[PBE0] Ba8Sn4S15 (space group Pca21): formation energy from the elements = -1.65 eV atom⁻¹
[PBE0] monoclinic CsBa2SnS4Cl (space group P2_1/c): formation energy from the elements = -1.74 eV atom⁻¹
[RPBE] tetragonal Na2MnGe2Se6 (space group I4/mcm): formation energy from the elements = -0.58 eV atom⁻¹
[r2SCAN0] orthorhombic YbCl2 (space group Pbca): formation energy from the elements = -2.76 eV atom⁻¹ [measured: formation enthalpy -2.762 eV/atom (298 K)]